With G₀W₀@r2SCAN + r2SCAN relaxation energies, we obtain for Sb_Al in ordered Ga0.125Al0.875N (Cm) (alloy with ordered site occupancy, 4b crystallographic site with 4 adjacent nitrogen atoms, 1.89 Å away on average) (remark: the host's gap may be too narrow; not converged with the cell's size; not checked against measurements) a transition level ε(0/1+) measured from the VBM of 3.41 eV.
Calculations on the reaction SiMe3(OMe) → C4H11OSi* + H* (by C-H scission; SiMe3(OMe) = methoxytrimethylsilane) on bare W(110) (1.13 nm² cell) with rev-vdW-DF2//r2SCAN+rVV10 (remark: r2SCAN+rVV10 missed its lab check on barriers) yield a transition-state energy relative to the adsorbed state of 0.35 eV and a ΔE‡ relative to the separated reactants of -0.48 eV.
Calculations on S in place of one Cu atom in the top plane of the Cu(100) surface (S relaxes off the site) with rev-vdW-DF2 yield a vertical offset of S above the highest atoms of the clean substrate of 1.35 Å, a shift of S from its lattice site of 2.34 Å, a distance from the sulfur atom to its nearest copper neighbor of 2.21 Å, a net Bader charge of S of -0.57 e and a maximal displacement magnitude among host atoms of 0.15 Å.
With r2SCAN meta-GGA, we obtain for an O atom (bonded to 1 In and 2 Ga; 3.84 Å from the defect) at an O vacancy holding two H (charge +2; as one H on metal and a hydroxyl; the missing O was bonded to 1 In, 1 Ga and 1 Zn; nearest metals In at 2.0 Å, Ga at 2.0 Å, Zn at 2.5 Å, Zn at 2.9 Å and Ga at 2.9 Å) in amorphous InGaZnO4 (cooled at 3 K/ps) (remark: not checked against measurements; a learned potential made the glass; without the cell's charged background, about 0.2 eV higher per unit of positive charge; with the core hole its sign may differ) an initial-state ΔBE(O 1s) vs. the O mean in the defect-free film of 0.39 eV and an initial-state ΔBE(O 1s) vs. the same atom without the defect of 0.13 eV.
Calculations on bis(cyclopentadienyl)dihydridomolybdenum adsorbed on a full inhibitor layer of acetic acid (bound by AcOH → C2H3O* + O* + ½ H2; 3.9 per nm²), less one molecule per cell, on bare Mo(110) (1.54 nm² cell) with transition-state theory on optB88-vdW//r2SCAN+rVV10 (remark: not checked against measurements; with estimated vibrations) yield a k_B T² d ln k_des/dT for molecular desorption at 250 °C of 1.41 eV, a log10(k_des/s⁻¹) for molecular desorption at 150 °C of 1.7, a log10(k_des/s⁻¹) for molecular desorption at 250 °C of 4.9 and a log10(k_des/s⁻¹) for molecular desorption at 350 °C of 7.1.
With scalar-relativistic r2SCAN, we obtain for the O–Cs pair (neutral atoms, isolated) (lowest state found, E_int/V_nn, with V_nn the nuclear repulsion energy) (remark: not checked against measurements) a Coulomb screening factor for atoms 0.2 Å apart of 0.252, a Coulomb screening factor for atoms 0.25 Å apart of 0.194, a Coulomb screening factor for atoms 0.3 Å apart of 0.154, a Coulomb screening factor for atoms 0.35 Å apart of 0.125, a Coulomb screening factor for atoms 0.4 Å apart of 0.103 and a Coulomb screening factor for atoms 0.45 Å apart of 0.0838.
Calculations on the reaction Ru(PhEt)(Et-chd) → Ru(PhEt)* + Et-chd* (Ru(PhEt)(Et-chd) = (1-ethyl-1,4-cyclohexadiene)(ethylbenzene)ruthenium) at a full inhibitor layer of 3-hexyne (bound by hexyne → C6H9* + ½ H2; 2.8 per nm²), less one molecule per cell, on clean (100) surface of TiN (lateral cell area 1.78 nm², under 10 Pa of gas) with transition-state theory on r2SCAN+rVV10 (remark: not checked against measurements; a by-product's leaving isn't counted; a spectator ligand has slipped on or left its metal; from a constrained structure, not a true saddle; with estimated vibrations) yield a log10 of the net rate per site in s⁻¹ at 150 °C, for this reaction in the absence of competing ones of -16.1, a log10 of the net rate per site in s⁻¹ at 250 °C, for this reaction in the absence of competing ones of -13.3 and a log10 of the net rate per site in s⁻¹ at 350 °C, for this reaction in the absence of competing ones of -11.3.
With PBE0-D3(BJ)//ωB97X-D3(BJ), we obtain for the gas-phase ion-pair formation e⁻ + SnMe3(Me-amd) → SnMe3⁺ + Me-amd⁻ + e⁻ (Me-amd: N,N'-dimethylacetamidinato) (remark: not checked against measurements) a thermochemical threshold E_th(0 K) of 7.72 eV.
Calculations on the process e⁻ + Sb(SH)3 → Sb(SH)2⁻ + SH (DEA, gas phase) with ωB97M-V//ωB97X-D3(BJ) (remark: not checked against measurements) yield a thermochemical threshold E_th(0 K) of 0.66 eV.
With HSE06 on r2SCAN+rVV10 geometries, we obtain for La-doped 180° (110) domain wall (La on the Hf site) in the polar orthorhombic Pca2_1 phase of Hf0.5Zr0.5O2 (with the tetragonal pattern reversed and the polar layers in register, cations ordered in planes that alternate along c, charge -1, defect at (0, 0, 0) of the non-polar parent's cell, one defect per 74 Å² of wall, wall moving with oxygen crossing the cation plane) (remark: not checked against measurements; the wall slides freely from some places; depends on the cell's width; uncorrected for its images' field, which can attract the wall) an overall energy barrier for the domain wall to pass the defect, easier direction of 0.441 eV and an E_a for domain-wall motion past the defect (overall, hard direction) of 0.518 eV.
With HSE06 (relaxed in HSE06), we obtain for the N_O defect in a-In-Ga-O (In/Ga = 1/1) (O site, d(In–O) = 2.05, 2.06, 2.09 Å in the defect-free cell) (remark: a learned potential made the glass; not checked against measurements, and a related check on crystals missed; one site in one model) a transition level ε(0/1+) measured down from the CBM of 0.33 eV, a transition level ε(1-/0) measured down from the CBM of 0.46 eV, a transition level ε(1-/1+) measured from the VBM of 2.15 eV, a transition level ε(0/1+) measured from the VBM of 2.21 eV and a transition level ε(1-/0) measured from the VBM of 2.08 eV.
Calculations on a surface Hf atom (bonded to 6 O, and to N of the adsorbate; 3.2 Å below the adsorbate-free surface's top heavy atom) beside intact adsorbed NEt3 on amorphous HfO2 with 6.7 OH per nm² (coverage 0.84 per nm²) with HSE06 ΔSCF on r2SCAN+rVV10 geometries (remark: its lab check passed, but had no case like this; one small patch, and a learned potential made the glass; its calibration, in a metal, may not carry over; less sure for a transition metal in a compound) yield a Hf 4f7/2 BE (vs. E_vac of the adsorbate-free surface, one-point calibration to experiment) of 20.79 eV.
Calculations on Hhfac adsorbed on Ir(211) (Hhfac: hexafluoroacetylacetone (enol)) with detailed balance with unit sticking on optB88-vdW//rev-vdW-DF2 (remark: the same calculation in rev-vdW-DF2 missed its lab check on binding energies) yield a log10(k_d/s⁻¹) for desorption at 200 °C of -6.5, a log10(k_d/s⁻¹) for desorption at 300 °C of -2.1 and a log10(k_d/s⁻¹) for desorption at 400 °C of 1.0.
With RPBE//rev-vdW-DF2, we obtain for CH3C(C)C(CH2)CH3/Ru(10-15) (remark: the same calculation in rev-vdW-DF2 missed its lab check) a formation energy w.r.t. CH4(g) + H2(g) of 5.71 eV.
With HSE06 ΔSCF on r2SCAN+rVV10 geometries, we obtain for a Si atom (bonded to O and 3 C) of gaseous hydroxytrimethylsilane (SiMe3(OH)) (free gas-phase molecule) a Si 2p3/2 binding energy (referenced to the vacuum level, calibrated to one measured line) of 106.50 eV and a Si 2p3/2 BE shift from Si with 4 bonded H neighbors in SiH4 vapor of -0.60 eV.
With r2SCAN+rVV10, we obtain for a wurtzite-type Ga0.67Sc0.33N(0001) capacitor with N-terminated TiN(111) electrodes at zero bias (film thickness 8 cation planes, less abundant cation ordered in zigzag chains, rock-salt-structured TiN strained in-plane to match the film, atomically sharp interfaces, single-domain state) (remark: the same calculation in HSE06 missed its lab check) an n-type Schottky barrier with polarisation pointing away from the interface of 2.86 eV, an electron barrier height for polarization directed toward the interface of 2.25 eV, a Φ_p (P pointing away from the interface) of 0.58 eV and a φ_Bp at the interface where P points from the film into the electrode of 1.19 eV.